Calculated properties

Q: What does optB88-vdW//rev-vdW-DF2 give for the cyclo[CCCH(O)CHCH] surface species on molybdenum (321) (remark: the same calculation in rev-vdW-DF2 missed its lab check)?
A: The E_f [H2O(g)/CH4(g)/H2(g) reference] is 3.85 eV.

Task: estimate the HSE06 result for F_i in a melt-quenched a-InGaZnO4 model, dT/dt = -3 K/ps during the quench (at a site where it rests at charge -1 as a fluoride ion, with F bonded to Ga at 1.94 Å, In at 2.17 Å, Fermi level at the conduction band minimum, against ½F2) (remark: a learned potential made the glass; not checked against measurements; one site in one model; includes a lasting rearrangement of the glass).
Answer: ΔEf (charge -1) -3.08 eV

Task: estimate the RPBE//rev-vdW-DF2 result for ZnCl/Ru(0001) (remark: the same calculation in rev-vdW-DF2 missed its lab check; some starts fell apart, so it may be short-lived).
Answer: formation energy referenced to solid Zn and gas-phase HCl and H2 -1.52 eV

Task: estimate the optB88-vdW//rev-vdW-DF2 result for CH3NHC adsorbed on Rh(111) (remark: the same calculation in rev-vdW-DF2 missed its lab check).
Answer: E_f [CH4(g)/NH3(g)/H2(g) reference] 1.30 eV

Task: estimate the rev-vdW-DF2 result for adsorbed SiOC(CF3)(CHC(CF3)(O)) on Ir(111) (remark: this method missed its lab check; some starts fell apart, so it may be short-lived).
Answer: formation energy relative to H2O(g), CH4(g), SiH4(g), HF(g) and H2(g) 6.62 eV